## GaAl2P3 [P31m, #157]
HSE06 results
calculated widest gap near the Fermi level: 2.447 eV
calculated gap between filled and empty levels: 2.447 eV

## CaRuBN [P4/nmm, #129]
HSE03 results
density of states within about 0.4 eV of the Fermi level: 0.407 states/eV per atom

## Y2AgZn4Al3 [C222, #21], Cd_Zn defect (site 2 of 3), 1 in 12
BEEF-vdW results
remark: doubtful
density of states within about 0.4 eV of the Fermi level: 0.397 states/eV per atom

## Ba3CrN3 [P63/m, #176], C_N defect, 1 in 12
HSE06 results
substitution energy: 2.31 eV

## Fe4Co3Pd [I41/amd, #141], (110) face, 10.2 Å film
TM results
magnetic moment: 2.14 μB/atom

## AgCu9 [P4/mmm, #123]
MEAM (force field) results
elastic constant C44: 90.53 GPa
Poisson's ratio (Hill average): 0.332
longitudinal speed of sound in a polycrystal: 4.816 km/s
transverse speed of sound in a polycrystal: 2.414 km/s
elastic Debye temperature: 349.0 K

## RbSnCl3 [P21/m, #11]
PET-OMAD-S (machine-learned potential) results
formation energy: -1.44 eV/atom

## BiAsS3 [Pnma, #62], (001) face, 6.5 Å film
r2SCAN results
calculated band gap: 1.36 eV

## MgMo2Si2 [P4/mbm], neutral Mg-on-Mo antisite, 30-atom cell
PBEsol results
density of states within about 0.4 eV of the Fermi level: 0.293 states/eV per atom

## FeCo2Ga [Fm-3m, #225], Si_Co defect, 1 in 16
BEEF-vdW results
remark: doubtful: it includes the strain energy of another functional's geometry
substitution energy: 1.07 eV

## TiSn2 [Fddd, #70], (010) face, 9.7 Å film
HSEsol results
density of states within about 0.2 eV of the Fermi level: 0.477 states/eV per atom

## Ti5GeSb2 [C2/c, #15], Si_Ge defect, 1 in 4
HSE06 results
density of states within about 0.4 eV of the Fermi level: 0.554 states/eV per atom

## Hg2STe [I-42d], (110) surface, 4.4 Å film
HSE06 results
calculated smallest direct gap: 2.017 eV

## LaPd2F8 [C2/m, #12], Rh_Pd defect, 1 in 6
r2SCAN results
remark: doubtful: the cells may be in different spin or electronic states, so their differences needn't come from the stated change
density of states within about 0.4 eV of the Fermi level: 0.108 states/eV per atom

## Sr3GeO [Pnma, #62], (100) face, 10.6 Å film
HSE06 results
calculated band gap: 0.34 eV

## Mn2IrPtSn2 [P-4m2, #115]
r2SCAN results
remark: doubtful
energy of mixing from MnPtSn and MnIrSn in the F-43m structure: 3.548 meV/atom

## WMoRu3Co3 [P-6m2, #187], Ni_Ru defect, 1 in 9
r2SCAN results
density of states within about 0.4 eV of the Fermi level: 0.789 states/eV per atom

## Co2Pt [Pnma, #62], (100) face, 5.1 Å film
r2SCAN results
surface energy: 2.19 J/m2

## Ga2SeTe2 [Cc, #9], Cl_Se defect, 1 in 6
r2SCAN results
lattice constant a: 12.49 Å
lattice constant b: 7.159 Å
lattice constant c: 7.959 Å
mean distance from the doped site to its 2 nearest neighbours: 2.408 Å
change in volume per atom: 0.914 %

## TmZnSn2 [P4/nmm, #129]
HSE06 results
magnetic moment: 0.28 μB/atom

## ordered Sn0.25Si0.25Ge0.5 [Amm2, #38]
r2SCAN results
lattice constant a: 4.111 Å
lattice constant b: 8.273 Å
lattice constant c: 11.69 Å

## LaPd2Ga [P63/mmc]
PET-MAD-S 1.6 (machine-learned potential) results
volume: 20.5 Å³/atom

## MoPtPdNi [P4mm, #99], (110) face, 7.7 Å film
EV93 results
work function: 4.19 eV

## BiSF [P63mc]
r²SCAN+rVV10 results
formation energy: -1.40 eV/atom